r²SCAN+rVV10 predicts that Am$_{3}$Bi in P6$_{3}$/mmc, No. 194 has an average Bader charge of Am of 0.49 e and an average Bader charge of Bi of -1.48 e.
r2SCAN meta-GGA gives Pt$_{5}$Cu$_{7}$ in P2, No. 3 an average Bader charge of Pt of -0.43 e and an average Bader charge of Cu of 0.31 e.
r2SCAN meta-GGA predicts that Ni$_{3}$PdPt in C2/m, No. 12 has an average Bader charge of Ni of 0.20 e, an average Bader charge of Pd of -0.15 e and an average Bader charge of Pt of -0.44 e.
r2SCAN meta-GGA gives Au$_{8}$GaAl$_{2}$ in C2/m, No. 12 an average Bader charge of Au of -0.59 e, an average Bader charge of Ga of 0.75 e and an average Bader charge of Al of 2.00 e.
r2SCAN meta-GGA predicts that Cu$_{3}$SiSeS$_{3}$ in Cm, No. 8 has an average Bader charge of Cu of 0.56 e, an average Bader charge of Si of 2.47 e, an average Bader charge of Se of -0.87 e and an average Bader charge of S of -1.10 e.
r²SCAN+U gives NiCr3(SO4)6 in R3 an average Bader charge of Ni of 1.51 e, an average Bader charge of Cr of 2.08 e, an average Bader charge of S of 4.14 e and an average Bader charge of O of -1.36 e.
r²SCAN+rVV10 predicts that RbPuSe$_{4}$ in P4/nbm, No. 125 has an average Bader charge of Rb of 0.81 e, an average Bader charge of Pu of 1.71 e and an average Bader charge of Se of -0.63 e.
r2SCAN meta-GGA predicts that Mg5Pt6Cu in Immm has an average Bader charge of Mg of 1.62 e, an average Bader charge of Pt of -1.39 e and an average Bader charge of Cu of 0.24 e.
r²SCAN+rVV10 gives C$_{26}$H$_{28}$CdN$_{4}$O$_{8}$ in P$\bar{1}$, No. 2 an average Bader charge of N of -1.33 e, an average Bader charge of H of 0.17 e, an average Bader charge of Cd of 1.38 e, an average Bader charge of C of 0.35 e and an average Bader charge of O of -1.24 e.
r2SCAN meta-GGA gives NaAgF$_{3}$ in P2$_{1}$/c, No. 14 an average Bader charge of Na of 0.91 e, an average Bader charge of Ag of 1.24 e and an average Bader charge of F of -0.72 e.
r2SCAN meta-GGA gives Ba$_{3}$SrZn$_{8}$ in P3m1, No. 156 an average Bader charge of Ba of 1.02 e, an average Bader charge of Sr of 1.26 e and an average Bader charge of Zn of -0.54 e.
r²SCAN+rVV10 gives CaIn5S8 in F-43m an average Bader charge of Ca of 1.51 e, an average Bader charge of In of 1.36 e and an average Bader charge of S of -1.04 e.